First-principles data

DFT (PBEsol) predicts that a neutral In-on-Cu antisite in Y3Cu2In3 (P31m) (24-atom cell) has a density of states within about 0.4 eV of the Fermi energy of 0.615 states/eV per atom.
rMS-RPBEl predicts that Sr substituting for K (12-fold site) in K8Na3Tl13 (R-3m) (1 in 8) has a density of states within about 0.4 eV of the Fermi energy of 0.268 states/eV per atom.
r2SCAN+SOC predicts that a neutral P vacancy (9-fold site) in HfV6P4 (P-6m2) (33-atom cell) has a density of states within about 0.4 eV of the Fermi energy of 0.733 states/eV per atom.
r2SCAN meta-GGA predicts that W_Ta (site 1 of 5) in Ta5Nb5C2N3 (P3m1, #156) (doped with 20% tungsten) has a density of states within about 0.4 eV of the Fermi energy of 0.393 states/eV per atom.
SG4 gives Ta_Nb (site 3 of 3) in Nb3WS8 (Cm, #8) (1 out of 12) a density of states within about 0.4 eV of the Fermi energy of 0.544 states/eV per atom.
HSE06 hybrid DFT predicts that V_Au⁰ in CaAu4Ag2 (I4/mmm, #139) (periodic cell with 28 atoms) has a density of states within about 0.4 eV of the Fermi energy of 0.271 states/eV per atom.
r2SCAN+SOC predicts that Sc4ZnC2Bi (P-6m2, #187) has a density of states within about 0.4 eV of the Fermi energy of 0.527 states/eV per atom.
DFT (PBEsol) gives O_C in V4In2CN (P-3m1, #164) (1 out of 4) a density of states within about 0.4 eV of the Fermi energy of 0.805 states/eV per atom.
HSE06 hybrid DFT gives Y2Au3Ga4Al (C222, #21) a density of states within about 0.4 eV of the Fermi energy of 0.301 states/eV per atom.
HSE06 hybrid DFT predicts that Cd_Ca in ordered Ba0.5Ca0.5FeO3 (P4/mmm, #123) (1 out of 4) has a density of states within about 0.4 eV of the Fermi energy of 0.092 states/eV per atom, a spin polarisation near the Fermi level of 97.89 %, a net magnetic moment of the simulation cell (spin only) of 32 Bohr magnetons and a maximum atom-resolved spin moment of 3.598 Bohr magnetons.
EV93 predicts that Ne_i⁰ in CuMnSnSe4 (Imma, #74) (periodic cell with 28 atoms) has a density of states within about 0.4 eV of the Fermi energy of 0.333 states/eV per atom, a spin polarisation near the Fermi level of 44.29 %, a net magnetic moment of the simulation cell (spin only) of 14.97 Bohr magnetons and a maximum atom-resolved spin moment of 3.990 Bohr magnetons.
DFT-LDA gives Y_Zr in Zr2Si (dizirconium silicide) (I4/mcm, #140) (doped with 6.25% yttrium) a density of states within about 0.4 eV of the Fermi energy of 0.695 states/eV per atom.
BEEF-vdW predicts that Ni_Pd (site 3 of 4) in keithconnite (Pd20Te7) (1 out of 20) has a density of states within about 0.4 eV of the Fermi energy of 0.471 states/eV per atom.
DFT (PBEsol) gives Al_Zr⁰ in Zr2TiAl3 (P63/mmc, #194) (periodic cell with 36 atoms) a density of states within about 0.4 eV of the Fermi energy of 0.880 states/eV per atom.
r2SCAN+SOC gives Te_P in Ta4CoP (I422, #97) (1 out of 4) a density of states within about 0.4 eV of the Fermi energy of 0.570 states/eV per atom.
WC gives Rh_Ti in gamma-titanium aluminide (P4/mmm, #123) (doped with 25% rhodium) a density of states within about 0.4 eV of the Fermi energy of 0.815 states/eV per atom.
WC predicts that Hg_Al in Ru2FeAl (P4/mmm, #123) (1 out of 8) has a density of states within about 0.4 eV of the Fermi energy of 0.778 states/eV per atom, a spin polarisation near the Fermi level of -1.09 %, a net magnetic moment of the simulation cell (spin only) of 22.89 Bohr magnetons and a maximum atom-resolved spin moment of 2.535 Bohr magnetons.
DFT-LDA predicts that Pb_Al (next to 6 Al, 2 Pt and 6 Rh) in Rh5PtAl6 (C2/m, #12) (1 out of 18) has a density of states within about 0.4 eV of the Fermi energy of 0.307 states/eV per atom.
vdW-DF3-opt2 gives Mo2Cr3Fe (R-3m, #166) a density of states within about 0.4 eV of the Fermi energy of 1.349 states/eV per atom.
HSE06 hybrid DFT predicts that a neutral Zn-on-Ga antisite in Zn3Ga3Al (R-3) (28-atom cell) has a density of states within about 0.4 eV of the Fermi energy of 0.246 states/eV per atom.
DFT (PBEsol) gives Co_Al⁰ (next to 3 Al, 12 Co and 1 Ti) in TiWCo8Al2 (P3m1, #156) (periodic cell with 36 atoms) a density of states within about 0.4 eV of the Fermi energy of 1.300 states/eV per atom, a spin polarisation near the Fermi level of -13.16 %, a net magnetic moment of the simulation cell (spin only) of 11.45 Bohr magnetons and a maximum atom-resolved spin moment of 1.313 Bohr magnetons.
mBEEF predicts that V_Cu⁰ (site 1 of 2) in Pt3Cu4 (R3, #146) (periodic cell with 28 atoms) has a density of states within about 0.4 eV of the Fermi energy of 0.750 states/eV per atom.
HSE12s predicts that a neutral Cu vacancy in BaCuGa3 (I4mm) (25-atom cell) has a density of states within about 0.4 eV of the Fermi energy of 0.378 states/eV per atom.
rVV10 predicts that PtTiNb2S8 (P3m1, #156) has a density of states within about 0.4 eV of the Fermi energy of 0.418 states/eV per atom.
HSE06 hybrid DFT gives a neutral Al vacancy (next to 4 Cu) in Pt3Cu2Al10 (I4/mmm) (30-atom cell) a density of states within about 0.4 eV of the Fermi energy of 0.334 states/eV per atom.
DFT (PBEsol) gives In_Ru⁰ in RuIn2 (P4/mmm, #123) (periodic cell with 24 atoms) a density of states within about 0.4 eV of the Fermi energy of 0.443 states/eV per atom.
r2SCAN+rVV10 predicts that a neutral In-on-Ni antisite (site 1 of 2) in Ni6InSb (P-6m2) (24-atom cell) has a density of states within about 0.4 eV of the Fermi energy of 0.679 states/eV per atom.
AM05 gives Ir substituting for Co (site 2 of 3) in Ti2Co3Ni4Al5 (P4mm) (16.7% Ir) a density of states within about 0.4 eV of the Fermi energy of 0.707 states/eV per atom.
HSE06 hybrid DFT predicts that a neutral Zr vacancy (next to 3 N) in Zr4Sn2CN (P-3m1) (32-atom cell) has a density of states within about 0.4 eV of the Fermi energy of 0.344 states/eV per atom.
HISS predicts that a neutral Ga vacancy (12-fold site) in ScZnGa5 (P4/mmm) (28-atom cell) has a density of states within about 0.4 eV of the Fermi energy of 0.279 states/eV per atom.
DFT (PBEsol) gives V_Zn⁰ in CaZnIn (P31m, #157) (periodic cell with 27 atoms) a density of states within about 0.4 eV of the Fermi energy of 0.528 states/eV per atom.
optB88-vdW predicts that O_i⁰ in BaPdGa (P63/mmc, #194) (periodic cell with 24 atoms) has a density of states within about 0.4 eV of the Fermi energy of 0.693 states/eV per atom.